Te-substituted 4H-SiC (P63mc, 2.08% of C atoms replaced, dopant density 1.0×10²¹ cm⁻³) (periodic array of neutral dopants, site beside 4 Si (hexagonal), at the undoped r2SCAN lattice, site symmetry m, no spin-orbit coupling) was studied in DFT-r2SCAN (remark: not checked against measurements; another form is close in energy, and other methods may prefer it; the conduction band edge is ill-defined), where its shift on doping of the fourth-lowest level into which the conduction band edge splits equals 0.139 eV and its spectral weight of the fourth-lowest level into which the conduction band edge splits equals 11 %.